VSn2, slab cut parallel to the (0001) plane, about 7 Å thick, with Al for the outermost Sn by r²SCAN (remark: doubtful) -> electron work function 4.35 eV
(0 1 0)-oriented Sr5Si4 surface (C2/m, No. 12), 4.8 Å film by DFT-LDA -> electron work function 0.96 eV
(1 1 0)-oriented Pt4Pd5Zn surface (Pmmm, No. 47), 6.7 Å film by HSE -> electron work function 5.44 eV
(0 1 0)-oriented Rh4NiZn surface (C2/m, No. 12), 11.8 Å film by DFT-LDA -> electron work function 4.50 eV
NbMo2Se6 (Cm, No. 8), isolated sheet, 1 layer by r2SCAN+D3(BJ)-ATM -> electron work function 5.54 eV
(1 0 1)-oriented W5Mo4 surface (I4/mmm, No. 139), 11.9 Å film by r2SCAN+SOC -> electron work function 3.99 eV
ZrCoPt2 (I4/mmm), (100) surface, 7.8 Å film by r2SCAN+rVV10 -> electron work function 4.38 eV
(1 0 0)-oriented Zr3Fe surface (Cmcm, No. 63), 6.5 Å film by HSEsol (remark: doubtful: the cells may be in different spin or electronic states, so their differences needn't come from the stated change) -> electron work function 3.33 eV
(0 0 1)-oriented Pt5Cu6Zn surface (Immm, No. 71), 11.4 Å film by vdW-DF3-opt2 -> electron work function 5.47 eV
(11-20)-oriented Co2PdNi4 surface (R-3m, No. 166), 6.3 Å film by r2SCAN+rVV10 -> electron work function 4.50 eV
(1 1 0)-oriented Sc5Ag4Zn surface (P4/mmm, No. 123), 9.5 Å film by HISS -> electron work function 3.78 eV
(10-10)-oriented hafnium(III) nitride surface (P6_3/mmc, No. 194), 10.8 Å film by vdW-DF-cx -> electron work function 3.23 eV; vs measured: HfN (Fm-3m): work function = 3.7 eV